Calculated properties

[GGA-PBEsol] VNiP [F-43m], (110) surface, 7.6 Å film: work function = 4.55 eV
[PW91] vacancy-ordered double perovskite rubidium hexabromostannate(IV), (111)-oriented surface, thickness t = 18.4 Å: electron affinity = 4.87 eV
[r²SCAN] MnCoAlSi [F-43m] (remark: doubtful): density of states within about 0.2 eV of the Fermi level = 0.614 states/eV per atom
[HSE06@PBE] 2H-WTe2 [P63/mmc]: calculated band gap = 1.26 eV; vs measured: WTe2 (1T', 6-layer polytype): band gap 0.06 eV (quantum spin Hall monolayer on bilayer graphene/6H-SiC, scanning tunneling spectroscopy)
[rVV10] C49 titanium disilicide [Cmcm], (001)-oriented surface, thickness t = 5.3 Å: density of states within about 0.2 eV of the Fermi level = 0.488 states/eV per atom
[GGA-PBEsol] hexagonal barium cobaltate: net moment = 0.20 μB/atom
[GGA-PBE] ordered LiTa0.5Nb0.5O3 [R-3], (11-20)-oriented surface, thickness t = 10.3 Å: calculated smallest direct gap = 3.177 eV
[PW91] Ca3Zn6As3Bi2P [P31m]: density of states within about 0.4 eV of the Fermi level = 0.046 states/eV per atom
[LDA] skippenite (Bi2Se2Te) [R-3m], sheet, 1 layer: ionization energy = 6.06 eV
[r²SCAN] ZrOs [Pm-3m], (110) surface, 9.3 Å film: work function = 4.42 eV
[GGA-PBE] Zr10Al6O [P-31m], neutral Zr vacancy defect (site 2 of 3), calculated in a cell of 34 atoms: density of states within about 0.4 eV of the Fermi level = 0.940 states/eV per atom
[GGA-PBEsol] ordered In0.5Al0.5As [P-3m1]: density of states within about 0.4 eV of the Fermi level = 0.385 states/eV per atom